Computed values

According to GGA-PBE, a nanosheet of MoO8V2 (uniaxial strain of +0.5% parallel to the shortest primitive vector) has a hole conductivity effective mass (directional harmonic mean) of 5.696 mₑ, an energy difference ΔE with respect to the unstrained lattice of 0.120 meV atom⁻¹ and a uniaxial stress as force per unit width (positive for tension) of 0.267 N/m.